Computed values

| crystal | system | functional | remark | ΔE_seg for the lowest-energy segregation site, bulk RhAl substitutional reference (negative = attractive) [eV] |
|---|---|---|---|---|
| Al-site P at the [1-10] symmetric tilt Σ3 (112) grain boundary in CsCl-type RhAl | 1 solute atom per 0.87 nm² | DFT (PBEsol) | not checked against measurements | -0.86 |